First-principles data

PET-OMat-S (machine-learned potential) predicts that ordered Ga0.5Al0.5As0.5P0.5 (Pm) ((3+3) SL) has a mean atomic volume of 22 Å3/atom.
MACE-MPA-0 (machine-learned potential) predicts that PdPtGeSi (Pm) ((1+1) SL) has a bulk elastic modulus of 145 GPa.
r2SCAN gives TaTiCo4Al2 (P4/mmm) ((1+1) SL) (remark: doubtful) a largest local magnetic moment (spin contribution) of 1.304 Bohr magnetons.
TPSS predicts that BaSrZrSnO6 (Pmm2) ((2+2) SL) has a calculated bandgap energy of 3.3 eV.
PET-OMAD-S (machine-learned potential) gives ordered In1.5Al0.5NSb (Pmm2) a mean atomic volume of 22 Å3/atom.
r2SCAN+rVV10 gives a sheet of SnS2 (two layers, parallel, S over S) an ionization potential of 7.1 eV.
MACE-MPA-0 (machine-learned potential) predicts that Al2PAs (R3m) has a mean atomic volume of 22 Å3/atom.
PBEsol predicts that ordered Hf0.5Ti0.5Ta0.5Nb0.5N2 (P2) ((2+2) SL) has a mean atomic volume of 10 Å3/atom.
LDA predicts that TaMoN2 (P-6m2) (remark: doubtful: it includes the strain energy of another functional's geometry) has a formation energy of -1.1 eV/atom.
PBE gives HfNbN2 (P-6m2) an electronic density of states near the Fermi level (within about 0.4 eV) of 0.358 states/eV per atom.
PBEsol gives ordered FeTe0.5Se0.5S (Pm) ((1+1) SL) a mean Te–neighbor distance (4 nearest neighbors) of 2.463 Å and a mean Se–neighbor distance (4 nearest neighbors) of 2.411 Å.
RPBE+D3 gives a sheet of dibismuth tritelluride (Bi2Te3) (2L, parallel orientation, Te eclipsing Te) an ionization potential of 5.2 eV.
PBE+D3(BJ) gives a sheet of AsSbSe2Te a lattice parameter a of 3.957 Å, an average nearest-neighbor distance ⟨d_NN⟩ of 2.771 Å and a z_max − z_min of the atomic positions of 6.970 Å.
LDA (VWN) gives Pt3Sb (I4/mmm) a calculated bandgap energy of 0.0 eV.
PET-OMat-S+D3(BJ) (machine-learned potential) gives ordered Sr0.5Ca0.5H2 (P4/mmm) ((1+1) SL) a mean atomic volume of 15 Å3/atom.
MACE-MPA-0 (machine-learned potential) predicts that Ni2GeAl (P4/mmm) (remark: doubtful: it relaxed to a cell whose proportions differ from the given one's by over 8%) has a bulk elastic modulus of 156 GPa.